Computed values

Formula & Functional & Excess volume [Å] \\
\hline
Σ5 (310) boundary in copper & PET-MAD (a learned potential) & 0.297 \\